DFT results

With r2SCAN ΔSCF, we obtain for an O atom (of a hydroxyl; neighbours Zn at 2.07 Å (which has 5 O), In at 2.25 Å (5 O), In at 2.26 Å (4 O); H at 0.993 Å; 0.99 Å from the defect) at interstitial H (charge -1; as a hydroxyl; nearest metals Zn at 2.4 Å, Zn at 2.4 Å, Zn at 2.4 Å, Zn at 2.4 Å and In at 2.5 Å) in a-InZnO (In:Zn = 1:2) (remark: a learned potential made the glass; it may ionize in a larger cell; metals trap two of the electrons, and in HSE06 such forms are almost never as stable as charge +1; without the cell's charged background, about 0.2 eV higher per unit of positive charge) a core-level O 1s binding-energy shift (relative to its element's mean in the defect-free film) of 1.33 eV.
Calculations on an O atom (in C2H3O2; bonded to C, and to Ga of the surface; one of 2 alike) of the adsorbed product of the step OH* + AcOH → OAc* + H2O on hydroxylated β-Ga2O3(010), with 5.8 terminal OH and 5.8 bridging OH per nm² (coverage 0.73 per nm²) with HSE06 ΔSCF on r2SCAN+rVV10 geometries (remark: not checked against measurements; the product may have lower forms) yield a core-level O 1s binding-energy shift (relative to O bonded to C in gaseous AcOH) of -1.15 eV.
With HSE06 ΔSCF on r2SCAN geometries, we obtain for a random atom in amorphous In2O3 (defect-free) (remark: not checked against measurements; a learned potential made the glass) a core-level O 1s binding-energy shift (relative to its element's mean in the defect-free film, highest of 56 sites) of 0.79 eV, a scatter (1σ) of the core-level O 1s binding-energy shift (over 56 sites) of 0.35 eV, a core-level O 1s binding-energy shift (relative to its element's mean in the defect-free film, mean over the 19 sites where it's bonded to 3 In) of -0.27 eV and a core-level O 1s binding-energy shift (relative to its element's mean in the defect-free film, mean over the 37 sites where it's bonded to 4 In) of 0.17 eV.
Calculations on an O atom (in C10H24N3O3W; bonded to O and C) of the adsorbed product of the step O-W(NtBu)2(NMe2)* + O3 → O-W(NtBu)2(NMeCH2-OOOH)* (earlier: W(NtBu)2(NMe2)2 binds at O-H and loses NMe2 as HNMe2) on SiO2(101) (α-cristobalite, single SiOH: 4.9 nm⁻²) (surface concentration Γ = 0.61 nm⁻²) with HSE06 ΔSCF on r2SCAN+rVV10 geometries (remark: not checked against measurements; the product may have lower forms; less sure, as electrons probably drifted into a level that the hole pulls down) yield a core-level O 1s binding-energy shift (relative to O bonded to O in gaseous O3) of -2.26 eV.
Calculations on an O atom (bonded to 1 Al at 1.90 Å and 2 Hf at 2.15 to 2.19 Å; bonded to the added Al; 1.8 Å into the monoclinic HfO2 from the interface) at an O vacancy with 2 Al in place of 2 Hf beside it (charge -2; 1.3 Å into the monoclinic HfO2 from the interface) in a stack of monoclinic HfO2(001) on amorphous SiO2 with r2SCAN ΔSCF on HSE06 geometries (remark: atoms' shifts narrowly missed their lab check; one small model of the interface; includes a wider rearrangement of the stack) yield a core-level O 1s binding-energy shift (relative to the mean line inside the monoclinic HfO2 without the defect) of -0.87 eV.
With LAK ΔSCF on r2SCAN geometries, we obtain for an O atom (neighbours Zn at 1.94 Å (which has 4 O), Zn at 1.96 Å (4 O), Zn at 2.01 Å (4 O), Zn at 2.01 Å (3 O); 2.4 Å from the defect) at an O vacancy (charge 0; the missing O was bonded to 2 In and 1 Zn; nearest metals Zn at 1.2 Å, In at 1.9 Å, In at 2.1 Å, Zn at 3.2 Å and Zn at 3.4 Å) in a-InZnO (In:Zn = 1:3) (remark: not checked against measurements; a learned potential made the glass) a core-level O 1s binding-energy shift (relative to its element's mean in the defect-free film) of 0.17 eV.
With HSE06 ΔSCF on r2SCAN geometries, we obtain for Y_Zr-V_O in monoclinic ZrO2 (space group P21/c) (charge -1, on the O site with 3 Zr at 2.05 to 2.16 Å, atom: O with 2 Zr at 2.00 to 2.11 Å and 1 Y at 2.16 Å, 2.2 Å from the defect) (remark: such values missed their lab check) a core-level O 1s binding-energy shift (relative to the same site in the perfect crystal) of -0.41 eV and a core-level O 1s binding-energy shift (relative to the mean over O's sites in the perfect crystal) of -0.66 eV.
With HSE06 ΔSCF, we obtain for an O atom (bonded to 4 Hf at 2.03 to 2.32 Å; 2.5 Å from the defect's centre; 3.3 Å into the amorphous HfO2 from the interface) at an O vacancy (charge 0; 4.4 Å into the amorphous HfO2 from the interface) in a stack of amorphous In3GaZn2O8 capped with amorphous HfO2 (remark: atoms' shifts narrowly missed their lab check; one small model of the interface) a core-level O 1s binding-energy shift (relative to the mean line inside the amorphous HfO2 without the defect) of 0.02 eV.
With LAK ΔSCF on r2SCAN geometries, we obtain for an O atom (neighbours Zn at 1.95 Å (which has 4 O), Zn at 1.97 Å (4 O), Zn at 1.99 Å (4 O), Zn at 2.01 Å (4 O); 2.16 Å from the defect) at an O vacancy (charge +2; the missing O was bonded to 4 Zn; nearest metals Zn at 2.1 Å, Zn at 2.4 Å, Zn at 2.5 Å, Zn at 2.5 Å and Zn at 3.0 Å) in a-GaZnO (Ga:Zn = 1:5) (remark: not checked against measurements; a learned potential made the glass; without the cell's charged background, about 0.2 eV higher per unit of positive charge) a core-level O 1s binding-energy shift (relative to its element's mean in the defect-free film) of 0.32 eV.
With r2SCAN ΔSCF on r2SCAN+rVV10 geometries, we obtain for an O atom (in C6H15O3Si; bonded to C and Si, and to Hf of the surface) of reacted Si(OEt)4 (split into C6H15O3Si (on Hf and O) and C2H5O (on Hf)) on (001) facet of monoclinic-phase HfO2, fluorinated to 7.6 bridging F per nm² (surface concentration Γ = 0.95 nm⁻²) (remark: not checked against measurements; one of several forms of this termination; the surface is metastable, as it has a lower form; other products may be lower) a core-level O 1s binding-energy shift (relative to O bonded to C and Si in gaseous Si(OEt)4) of 1.05 eV, an initial-state part of the O 1s shift (relative to O bonded to C and Si in gaseous Si(OEt)4) of 2.44 eV and a final-state (screening) part of the O 1s shift (relative to O bonded to C and Si in gaseous Si(OEt)4) of -1.39 eV.
With PBEsol ΔSCF on r2SCAN+rVV10 geometries, we obtain for an O atom (in C3CoNO4; bonded to C and Co) of reacted Co(CO)3(NO) (split into C2CoNO3 (on Ir) and CO (on Ir and O)) on Ir(111)-(2×2) with 0.25 ML of O in fcc sites (surface concentration Γ = 0.98 nm⁻²) (remark: not checked against measurements; other products may be lower) a core-level O 1s binding-energy shift (relative to O bonded to C in gaseous Co(CO)3(NO), after adding the adsorbate-free surface's work function) of -3.42 eV.
With r2SCAN ΔSCF on HSE06 geometries, we obtain for an O atom (bonded to 2 Si at 1.63 to 1.65 Å with an angle of 132°; 3.3 Å from the defect's centre; 1.8 Å into the amorphous SiO2 from the interface) at an O vacancy (charge 0; 0.4 Å into the Si0.5Ge0.5 from the interface) in a stack of SiO2 on Si0.5Ge0.5(001) strained to Si (remark: atoms' shifts narrowly missed their lab check; one small model of the interface; the alloy is an ordered stand-in) a core-level O 1s binding-energy shift (relative to the same atom without the defect) of 0.03 eV.
Calculations on an O atom (bonded to 3 Hf at 1.99 to 2.04 Å; 2.5 Å from the defect's centre; 4.7 Å into the amorphous HfO2 from the electrode's outer plane) at an O vacancy (3.8 Å into the amorphous HfO2 from the electrode's outer plane) in a stack of metal-insulator-metal stack (amorphous HfO2, Ti3AlC(001) electrodes) with r2SCAN ΔSCF (remark: atoms' shifts narrowly missed their lab check; one small model of the interface; the stack's own moments are left out; the shift's zero is unsure by a few tenths of an eV) yield a core-level O 1s binding-energy shift (relative to the mean line 3 to 5.5 Å from the metal in the amorphous HfO2 without the defect) of -0.23 eV.
Calculations on an O atom (neighbours Ga at 2.00 Å (which has 6 O), Ga at 2.01 Å (5 O), In at 2.09 Å (4 O), In at 2.36 Å (6 O)) in a-InGaO (In:Ga = 1:1) (quenched structure 6, no defects) with HSE06 ΔSCF on r2SCAN geometries (remark: not checked against measurements; a learned potential made the glass) yield a core-level O 1s binding-energy shift (relative to its element's mean in the defect-free film) of -0.01 eV.
Calculations on an O atom (bonded to 3 Al at 1.76 to 1.82 Å; 2.6 Å from the defect's centre; 2.9 Å into the amorphous Al2O3 from the interface) at an O vacancy (charge 0; 5.2 Å into the amorphous Al2O3 from the interface) in a stack of amorphous SiO2 capped with amorphous Al2O3 with PBEsol ΔSCF on HSE06 geometries (remark: atoms' shifts narrowly missed their lab check; one small model of the interface) yield a core-level O 1s binding-energy shift (relative to the mean line inside the amorphous Al2O3 without the defect) of 0.59 eV, an initial-state part of the O 1s shift (relative to the mean line inside the amorphous Al2O3 without the defect) of 0.73 eV and a final-state (screening) part of the O 1s shift (relative to the mean line inside the amorphous Al2O3 without the defect) of -0.14 eV.
Calculations on an O atom (bonded to 1 H at 0.98 Å and 2 Al at 1.77 to 1.81 Å; bonded to the added H; 4.9 Å into the amorphous Al2O3 from the interface at the Ga face (0001) of Al0.25Ga0.75N) at interstitial H (charge +1; 4.9 Å into the amorphous Al2O3 from the interface at the N face (000-1) of Al0.25Ga0.75N) in a stack of Al0.25Ga0.75N(0001) with an overlayer of Al2O3 with HSE06 ΔSCF (remark: atoms' shifts narrowly missed their lab check; one small model of the interface; the glass has partly ordered) yield a core-level O 1s binding-energy shift (relative to the mean line inside the amorphous Al2O3 without the defect) of 1.81 eV.
Calculations on an O atom (bonded to 1 Hf at 2.10 Å, 2 Zr at 2.10 to 2.19 Å and 1 Mg at 2.11 Å; bonded to the added Mg; 3.8 Å into the orthorhombic Hf0.5Zr0.5O2 from the electrode's outer plane that the polarization points towards) at Mg on Hf's site (3.0 Å into the orthorhombic Hf0.5Zr0.5O2 from the electrode's outer plane that the polarization points towards) in a stack of TiN(111)/o-Hf0.5Zr0.5O2/TiN(111) capacitor with 5.6 excess O atoms/nm² with PBEsol ΔSCF on r2SCAN geometries (remark: atoms' shifts narrowly missed their lab check; one small model of the interface; the oxide has a head-to-head domain wall; the shift's zero is unsure by a few tenths of an eV) yield a core-level O 1s binding-energy shift (relative to the mean line 3 to 5.5 Å from the metal in the orthorhombic Hf0.5Zr0.5O2 without the defect) of -0.14 eV, an initial-state part of the O 1s shift (relative to the mean line 3 to 5.5 Å from the metal in the orthorhombic Hf0.5Zr0.5O2 without the defect) of -0.13 eV and a final-state (screening) part of the O 1s shift (relative to the mean line 3 to 5.5 Å from the metal in the orthorhombic Hf0.5Zr0.5O2 without the defect) of -0.01 eV.
Calculations on the O atom (of those within 4 Å) whose 1s level changes most at interstitial H (charge -1) in a-InGaO (In:Ga = 2:1) with HSE06 ΔSCF on r2SCAN geometries (remark: not checked against measurements; a learned potential made the glass; without the cell's charged background, about 0.2 eV higher per unit of positive charge; some sites aren't minima in HSE06; some sites include a lasting rearrangement of the glass; most sites probably have a lower form) yield a core-level O 1s binding-energy shift (relative to its element's mean in the defect-free film, mean over the 6 sites where it's bonded to 3 In and 1 Ga) of -0.14 eV and a core-level O 1s binding-energy shift (relative to its element's mean in the defect-free film, mean over the 4 sites where it's bonded to 4 In) of -0.35 eV.
Calculations on Sc_Mg in MgO (charge +1, atom: O with 1 Sc at 2.10 Å and 5 Mg at 2.12 to 2.14 Å, 2.1 Å from the defect) with HSE06 ΔSCF on r2SCAN geometries (remark: such values missed their lab check) yield a core-level O 1s binding-energy shift (relative to the perfect crystal) of 0.71 eV.
With PBEsol ΔSCF on r2SCAN+rVV10 geometries, we obtain for an O atom (bonded to Ru; one of 2 alike) of intact adsorbed RuO4 on Si0.5Ge0.5(100)-(2×1) with the dangling bond of every dimer atom saturated by one Cl (surface concentration Γ = 0.82 nm⁻²) (remark: not checked against measurements; one random arrangement of the alloy; at best metastable, as a reacted form is lower; a bond of the surface opens; less sure, as electrons probably drifted into a level that the hole pulls down) a core-level O 1s binding-energy shift (relative to O bonded to Ru in gaseous RuO4) of -3.36 eV.
With HSE06 ΔSCF, we obtain for an O atom (bonded to 2 Hf at 1.89 to 2.06 Å with an angle of 132°; 3.4 Å from the defect's centre; 3.2 Å into the amorphous HfO2 from the SiO2/HfO2 interface nearest the channel's lower face) at interstitial H (charge -1; 3.7 Å into the amorphous HfO2 from the SiO2/HfO2 interface nearest the channel's lower face) in a stack of (110) silicon with HfO2 over an interlayer of SiO2 (remark: atoms' shifts narrowly missed their lab check; one small model of the interface; includes a wider rearrangement of the stack) a core-level O 1s binding-energy shift (relative to the same atom without the defect) of -0.08 eV.
Calculations on an O atom (of a hydroxyl; neighbours In at 2.25 Å (which has 5 O), In at 2.28 Å (6 O), In at 2.36 Å (7 O); H at 1.013 Å; 1.01 Å from the defect) at interstitial H (charge -1; as a hydroxyl; nearest metals In at 2.5 Å, In at 2.5 Å, In at 2.6 Å, In at 2.8 Å and In at 3.2 Å) in amorphous In-Ga oxide (In:Ga = 3:1) with HSE06 ΔSCF on r2SCAN geometries (remark: a learned potential made the glass; metals trap two of the electrons, and in HSE06 such forms are almost never as stable as charge +1; includes a lasting rearrangement of the glass; without the cell's charged background, about 0.2 eV higher per unit of positive charge) yield a core-level O 1s binding-energy shift (relative to its element's mean in the defect-free film) of 0.49 eV.
With HSE06 ΔSCF, we obtain for an O atom (bonded to 3 In at 2.03 to 2.16 Å; 3.0 Å from the defect's centre; 4.2 Å into the amorphous In2O3 from the interface) at an O vacancy (charge 0; 1.3 Å into the amorphous In2O3 from the interface) in a stack of amorphous HfO2 on amorphous In2O3 (remark: atoms' shifts narrowly missed their lab check; one small model of the interface) a core-level O 1s binding-energy shift (relative to the same atom without the defect) of -0.01 eV.
Calculations on an O atom (bonded to 2 Si at 1.66 Å with an angle of 175°; 1.5 Å from the defect's centre; 2.6 Å into the amorphous Si4O5N2 from the interface) at an O vacancy with added F (charge -1; 2.1 Å into the amorphous Si4O5N2 from the interface) in a stack of Si4O5N2/Si(001) with PBEsol ΔSCF on HSE06 geometries (remark: atoms' shifts narrowly missed their lab check; one small model of the interface) yield a core-level O 1s binding-energy shift (relative to the same atom without the defect) of -0.40 eV, an initial-state part of the O 1s shift (relative to the same atom without the defect) of -0.21 eV and a final-state (screening) part of the O 1s shift (relative to the same atom without the defect) of -0.19 eV.